DFT results

monoclinic Co₂Y₅ (C2/c) was studied in r²SCAN, where its volume equals 25.4 Å³ per atom.
Within HSE06, monoclinic RbSeH (P2₁/m) is found to have a calculated band gap of 3.69 eV.